First-principles data

Al_Si at the a-Ti0.50Si0.50/Si contact (sample 7, plane 2, site 1, neighbours: 1 Ti, 4 Si) by HSE06 with spin–orbit coupling → bulk-to-site segregation energy -1.10 eV, ΔΦ_Bn 0.236 eV